Simulation summary

Task: estimate the hybrid DFT (HSE06) result for cobalt at an interstitial site (Co_i) in zinc-blende SiGe (an ordered alloy, charge 0, spin 3/2, about Td symmetry, nucleus: Si with 4 Ge at 2.40 Å, 9.9 Å from the atom with the most spin, mean of 12 alike).
Answer: net spin on the atom (in its Voronoi cell) 0.006 electrons and net p spin on the atom (in its PAW sphere) 0.001 electrons

Task: estimate the r2SCAN on HSE06 geometries result for a sulfur–zirconium defect pair (S_N–Zr_Al) in AlN (charge +1, spin 1/2, about Cs symmetry, nucleus: Al with 4 N at 1.86 to 1.90 Å, 3.23 Å from the atom with the most spin, mean of 2 alike).
Answer: net spin on the atom (in its Voronoi cell) 0.005 electrons

Q: What does DD-PBE0 on HSE06 geometries give for interstitial Ca in diamond cubic Si in Fd-3m (charge 0, spin 1, about C3v symmetry, nucleus: Si with 4 Si at 2.36 Å, 7.07 Å from the atom with the most spin, mean of 6 alike) (remark: probably depends on the cell's size)?
A: The net spin on the atom (in its Voronoi cell) is 0.005 electrons.

Q: What does PBEsol on HSE06 geometries give for an aluminum–nitrogen defect pair (Al_Hf–N_O) in ferroelectric orthorhombic HfO2 (charge +1, spin 1/2, on the O site with 3 Hf at a mean 2.10 Å, about C1 symmetry, nucleus: Hf with 6 O at 2.03 to 2.20 Å and 1 N at 2.34 Å, 2.34 Å from the atom with the most spin) (remark: the electron may be partly the host's own)?
A: The net spin on the atom (in its Voronoi cell) is -0.007 electrons.

Q: What does PBEsol on HSE06 geometries give for B on C's site next to B on Si's site in 3C-SiC in F-43m (3C polytype, charge +1, spin 1/2, about Cs symmetry, nucleus: Si with 3 C at 1.85 to 1.88 Å and 1 B at 1.99 Å, 1.99 Å from the atom with the most spin, mean of 2 alike) (remark: probably depends on the cell's size)?
A: The net spin on the atom (in its Voronoi cell) is 0.040 electrons.

Q: What does hybrid DFT (HSE06) give for Cl on O's site next to Nb on Zr's site in monoclinic ZrO2 in P21/c (charge 0, spin 1, on the O site with 3 Zr at a mean 2.09 Å, about C1 symmetry, nucleus: Nb with 6 O at 2.11 to 2.24 Å and 1 Cl at 2.36 Å, part of the defect and with the most spin)?
A: The net spin on the atom (in its Voronoi cell) is 1.437 electrons, the net s spin on the atom (in its PAW sphere) is 0.010 electrons, the net p spin on the atom (in its PAW sphere) is 0.013 electrons and the net d spin on the atom (in its PAW sphere) is 1.369 electrons.

Task: estimate the r2SCAN on HSE06 geometries result for Sn on Si's site next to interstitial Cu in alpha-quartz SiO2 in P3221 (charge 0, spin 1/2, about C1 symmetry, nucleus: Cu with 3 O at 1.97 to 2.05 Å, part of the defect, 3.0 Å from the atom with the most spin) (remark: this charge is never the stable one).
Answer: net spin on the atom (in its Voronoi cell) 0.026 electrons

Task: estimate the DD-PBE0 on HSE06 geometries result for an yttrium–oxygen defect pair (Y_Al–O_i) in alpha-Al2O3 in R-3c, #167 (charge +1, spin 1/2, about C1 symmetry, nucleus: Y with 10 O at 2.02 to 3.05 Å, part of the defect, 2.45 Å from the atom with the most spin).
Answer: net spin on the atom (in its Voronoi cell) -0.006 electrons